compound & space group & case & functional & remark & result \\
\hline
clean W(110) & - & reaction MoO2Cl2 → MoO2Cl* + Cl* at a full inhibitor layer of 3-hexyne (bound by hexyne → C6H9* + ½ H2; 3.4 per nm²), less one molecule per cell,, 1.48 nm² surface unit cell & r²SCAN+rVV10 & an unconfirmed saddle & Bader atomic charge of the Mo atom taking part in the reaction, at the transition state 1.44 e; Bader atomic charge of the Cl atom taking part in the reaction, at the transition state -0.61 e \\
gas-phase ion-pair formation e⁻ + TaCl4(OMe) → TaCl4⁻ + OCH3⁺ (rearranged) + e⁻ & - & - & PBE0-D3(BJ)//ωB97X-D3(BJ) & not checked against measurements; a ground state's spin is unsure & thermodynamic threshold energy at 0 K 9.49 eV \\
atomic I adsorbed on Si-terminated hexagonal MoSi2(10-11) & - & - & RPBE//rev-vdW-DF2 & the same calculation in rev-vdW-DF2 missed its lab check on binding energies; the surface itself rearranges & ΔG of adsorption at 200 °C and a pressure of 10 Pa, harmonic adsorbate model -1.03 eV; ΔG of adsorption at 300 °C and a pressure of 10 Pa, harmonic adsorbate model -0.82 eV; ΔG of adsorption at 400 °C and a pressure of 10 Pa, harmonic adsorbate model -0.61 eV \\
a-InGaZnO4 & - & Zn atom (bonded to 4 O; 2.86 Å from the defect) at interstitial H (charge -1; as a hydroxyl; nearest metals Zn at 2.4 Å, Ga at 2.5 Å, Ga at 2.7 Å, Zn at 2.9 Å and Zn at 2.9 Å) & LAK on r²SCAN geometries & such values missed their lab check; a learned potential made the glass; it may ionize in a larger cell; metals trap two of the electrons, and in HSE06 such forms are almost never as stable as charge +1 & ⁶⁷Zn NQCC (C_Q) -19.3 MHz \\
α-quartz SiO2 & P3221 & interstitial F & G₀W₀@r²SCAN + r²SCAN relaxation energies & a lower state may be missing; the guest may have taken a host atom's site; the host's gap may be too narrow; the carriers probably lie mostly on the host's atoms; not converged with the cell's size; not checked against measurements & trap level Et − Ev (+/0) 2.51 eV \\
CH2CHCHCH/Rh(111) adsorption system & - & - & RPBE//rev-vdW-DF2 & the same calculation in rev-vdW-DF2 missed its lab check & reaction energy of formation from gaseous CH4 and gaseous H2 4.50 eV \\
C6H6* → cyclo[CCHCHCHCHCH]* + H* on the Mo(110) surface & - & - & rev-vdW-DF2 & - & transition-state C–H bond length for the bond being broken 1.68 Å; modulus of the imaginary harmonic frequency of the transition structure on a rigid slab 1071 1/cm; Q_ads^TS (Bader, net) -1.14 e; ΔZPE‡ (forward) -0.17 eV \\
coherent epitaxial Zn film on Hf(0001) & - & 2 atomic layers & r²SCAN+rVV10 & the slab's magnetism may be an artefact & Φ 3.65 eV; minimum first-layer–substrate Hf distance 2.88 Å; magnitude of the Hirshfeld spin moment per top-layer atom 0.00 Bohr magnetons \\
gas-phase dissociative ionization e⁻ + Ta(NMe2)5 → Ta(NMe2)4⁺ + NMe2 + 2 e⁻ & - & - & r²SCAN-D4//ωB97X-D3(BJ) & not checked against measurements & thermodynamic threshold energy at 0 K 6.98 eV \\
first intermediate in the aqueous cleavage of the Si-O bond of Si(OH)3-OAs(OH)2 (a cluster model of arsenic-doped oxide) by HF with H3O⁺ & - & 3 further explicit waters, etchant at 1 mol/L, its parts already together, associative path; at this point: adduct & B3LYP-D4/C-PCM & - & Si–O distance to the leaving group 1.660 Å; new-bond length d(Si–F) 1.700 Å; angle of the new bond relative to the bond to the leaving group 95 deg \\
graphite(0001) & - & one impact of a neutral 36 eV Ar atom, incident along the normal, on a line that passes 0.08 Å from C at the top and 1.36 Å from C at the top, slab at 0 K, depths below the host's highest atom, negative above it & r²SCAN molecular dynamics & one trajectory, not a mean & potential energy change at 1 fs -0.03 eV; potential energy change at 5.9 fs 0.20 eV; potential energy change at 10.9 fs 2.28 eV; potential energy change at 16.2 fs 10.63 eV; potential energy change at 21.7 fs 18.36 eV; potential energy change at 24.6 fs 18.34 eV \\
m-ZrO2 (-111) slab in vacuum (P21/c, 8 cation layers) & - & lattice relaxed parallel to the surface, original as-cut areas, both faces bare & PBEsol on r²SCAN+rVV10 geometries & not checked against measurements & specific surface energy (mean of both faces) 1.04 J/m2; total energy relative to the bulk m-phase (P21/c) 180.6 meV per cation; magnitude of the vacuum-level step across the film 0.00 eV \\